Calculations on NiCu3Ag (Cm) with LDA (remark: doubtful: it includes the strain energy of another functional's geometry) yield a mixing energy relative to NiCu4 and NiAg4 in the I4/m structure of 55.24 meV/atom.